NiCuPt2Zr8 (I4/mmm) by HSE06 => volume 19.5 A^3/atom